Simulation summary

When Hf0.5Zr0.5O2:Y,F (Pbcn, Y cation fraction 6.25%, F anion fraction 3.12%) (fully relaxed Hf15Zr15Y2O62F2 supercell, one special quasi-random structure) is calculated with r²SCAN+rVV10, the effective coordination number of Y is 5.9, the mean bond length of Y is 2.228 Å, the effective coordination number of Hf is 5.8, the mean bond length of Hf is 2.082 Å, the effective coordination number of Zr is 5.7 and the mean bond length of Zr is 2.093 Å.
We ran LC-ωPBE-D3(BJ)/SMD//B3LYP-D4 with no outer waters on the aqueous equilibrium [Zn(H2O)6]²⁺ + C3H3N2⁻ ⇌ [Zn(C3H4N2)(OH)(H2O)3]⁺ + 2 H2O (ligand, in any protonation state: imidazole) (remark: the same calculation in ωB97M-V/SMD missed its lab check; the method's mean absolute error on like measurements is 8.8 log units) and found that its log10 of the binding constant at 25 °C is 16.7.
When the reactant complex of the gas-phase reaction Hf(N(CH3)2)3Cp + HOSiH2OSiH2OH → Hf(OSiH2OSiH2OH)(N(CH3)2)3 + CpH (singlet; second reactant: a molecular model of a pair of neighbouring silanols; surface modeled: silica) is calculated with r²SCAN-D4//ωB97X-D3(BJ) (remark: not checked against measurements), the enthalpy at 298 K relative to the separated reactants is -74.4 kJ/mol.
We ran rev-vdW-DF2 on r²SCAN+rVV10 geometries on one Ca atom adsorbed on freestanding graphene with an SW defect (remark: not checked against measurements) and found that its barrier to pass through the sheet from where it lands is 7.75 eV.
We ran B3LYP-D4/C-PCM with no outer waters on the aqueous [Ga(C2H7NO)(OH)(H2O)3]²⁺ ion (octahedral, singlet, ligand bound by 1 alcohol OH and 1 amine N, protonated at coordinated alcohol O; ligand, in any protonation state: ethanolamine) and found that its bond length from Ga to the ligand's amine N is 2.043 Å, its bond length from Ga to the ligand's alcohol OH is 2.090 Å, its bond length from Ga to hydroxide is 1.851 Å, its shortest bond length from Ga to water is 2.063 Å and its longest bond length from Ga to water is 2.074 Å.
When Ru2B3 [P63/mmc, hexagonal] (r2SCAN-optimized geometry) is calculated with r²SCAN+SOC + Boltzmann transport with a constant mean free path (remark: the same calculation in r2SCAN missed its lab check; a component's sign depends on the scattering that is assumed), the ordinary weak-field Hall coefficient at 295 K (negative if electron-like) (field along a) is 3.88 ×10⁻¹⁰ m³/C, the ordinary weak-field Hall coefficient at 295 K (negative if electron-like) (field along c) is -1.13 ×10⁻¹⁰ m³/C and the ordinary weak-field Hall coefficient at 295 K (negative if electron-like) (averaged over directions) is 2.21 ×10⁻¹⁰ m³/C.
We ran collision-limit rate theory on r²SCAN-D4//ωB97X-D3(BJ) on the protonolysis reaction CuI(g) + CH3OH(g) → Cu(CH3O)(g) + HI(g) (remark: the same calculation in ωB97M-V missed its lab check on rates; no saddle was found, and the real rate may be far lower) and found that its log10 of an upper bound on the rate constant in cm³ molecule⁻¹ s⁻¹ (100 °C, high-pressure limit) is -31.5, its log10 of an upper bound on the rate constant in cm³ molecule⁻¹ s⁻¹ (200 °C, high-pressure limit) is -26.8, its log10 of an upper bound on the rate constant in cm³ molecule⁻¹ s⁻¹ (300 °C, high-pressure limit) is -23.7 and its log10 of an upper bound on the rate constant in cm³ molecule⁻¹ s⁻¹ (400 °C, high-pressure limit) is -21.5.
When a C atom (in CH3Al; bonded to 3 H and Al) of reacted AlHMe2 (split into CH4Al (on O and Ru) and CH3 (on Ru)) on Ru(0001), with a quarter layer of O in hcp hollows (2×2) (coverage 0.99 per nm²) is calculated with r²SCAN on r²SCAN+rVV10 geometries (remark: other products may be lower; the hole is probably overscreened in this small cell), the Bader charge of C (with the core hole, counting its charge) is -1.38 e and the adsorbate's gain of Bader electrons with the core hole (which overstates the charge transfer) is 0.49.
We ran PBE0-D3(BJ)//ωB97X-D3(BJ) on the gas-phase reaction Hf(N(CH3)2)3Cp + HOSiH2OSiH2OH → Hf(OSiH2OSiH2OH)(N(CH3)2)3 + CpH (second reactant: a molecular model of a pair of neighbouring silanols; surface modeled: silica) (remark: not checked against measurements; a proton relay through the neighboring OH wasn't searched, and can be far lower; another of the model's groups binds in the highest saddle, which may lie too low) and found that its activation enthalpy at 298 K (from separated reactants, singlet path) is 8.3 kJ/mol.
We ran RPBE//r²SCAN+rVV10 on the reaction SiH2(g) + Cl* → SiH2Cl* (insertion in a surface bond) at a surface Si atom that is rebonded to a step on Cl/Si(001)-(2×1) with rebonded SB-type steps (slab model with a 4.73 nm² lateral cell) (remark: not checked against measurements; a structure isn't fully relaxed; other bonds change too; the product isn't quite the equation's) and found that its reaction energy (from the separated reactants to the product) is -0.70 eV.
We ran r²SCAN+rVV10 with HSE06 band edges on tungsten substituting for tin in romarchite (tin monoxide) (remark: a further charge may be stable; this method missed its lab check) and found that its highest stable charge is 2 e and its lowest stable charge is 0.00 e.
We ran CCSD(T)//ωB97X-D3(BJ) on the gas-phase dissociative electron attachment e⁻ + AlH2Cl → AlH2⁻ + Cl (remark: not checked against measurements) and found that its thermochemical threshold energy at 0 K is 4.02 eV.
We ran detailed balance with unit sticking on rev-vdW-DF2 on SiH3Cl* on Co/Si-terminated CoSi(100) (remark: this method missed its lab check on binding energies) and found that its log10 of the desorption rate constant in s⁻¹ (200 °C) is 0.5, its log10 of the desorption rate constant in s⁻¹ (300 °C) is 3.3 and its log10 of the desorption rate constant in s⁻¹ (400 °C) is 5.2.
We ran B2GP-PLYP-D3(BJ)//ωB97X-D3(BJ) on the gas-phase dissociative electron attachment e⁻ + LaMeCl2 → LaMeCl⁻ + Cl (remark: not checked against measurements) and found that its thermochemical threshold energy at 0 K is 4.22 eV.
We ran LDA on tetragonal (P42/nmc) Hf0.5Zr0.5O2 with Ca on 3.12% of the cation sites and compensating vacancies on 1.56% of the O sites (stress-free, one quasi-random Zr16Hf15CaO63 cell) (remark: the same calculation in r2SCAN+rVV10 missed its lab check) and found that its mean static permittivity (at fixed strain) is 44.1, its lowest principal static permittivity (at fixed strain) is 20.8, its middle principal static permittivity (at fixed strain) is 51.1 and its highest principal static permittivity (at fixed strain) is 60.3.
We ran harmonic transition-state theory on optB88-vdW//rev-vdW-DF2 on the reaction Ti(NH2)F4* → Ti(HF)(NH)F3* on N/Ti-terminated TiN(100) (remark: the same calculation in rev-vdW-DF2 missed its lab check on barriers; no saddle, and the path may rise further) and found that its log10 of the forward rate constant in s⁻¹ (200 °C) is -3.9, its log10 of the forward rate constant in s⁻¹ (300 °C) is -1.0, its log10 of the forward rate constant in s⁻¹ (400 °C) is 1.1 and its log10 of the backward rate constant in s⁻¹ (300 °C) is 12.7.